Calculated properties

Task: estimate the DFT-PBEsol result for the (010) surface of Cu2TeSe3 [Cc] (11.4 Å film).
Answer: surface energy 0.20 J/m2